At the HSE06 ΔSCF on r2SCAN geometries level, the (Ga_Zr–Cl_O) defect complex in m-zirconia (charge -2, on the O site with 3 Zr at 2.05 to 2.16 Å, atom: Zr with 6 O at 2.10 to 2.30 Å, 1 Ga at 2.87 Å and 1 Cl at 2.88 Å, 2.1 Å from the defect) (remark: such values missed their lab check, which had only other elements) shows a Zr 3d core-electron binding energy shift (ΔCEBE) relative to the pristine lattice of -0.74 eV. At the r2SCAN+rVV10 level, a single Pt adatom on Ag(111) under 3% of biaxial compression (remark: not checked against measurements) shows an adatom migration barrier for hopping in the most favourable direction of 0.050 eV.